Calculated properties

amorphous InGaZnO4 (cooled at 3 K/ps), In atom (bonded to 5 O at 2.07 to 2.24 Å), defect-free, quenched sample 2; LAK on r2SCAN geometries (remark: such values missed their lab check, which had only other elements; a learned potential made the glass); indium-115 quadrupolar coupling C_Q -198 MHz